* InZnMoF<sub>6</sub> (space group P312, trigonal), (11-20)-oriented surface, 8.2 Å film: r²SCAN ionisation energy 5.19 eV
* ZnBaSe<sub>2</sub> (space group P4<sub>2</sub>/m, tetragonal), (101)-oriented surface, 8.5 Å film: LDA ionisation energy 5.27 eV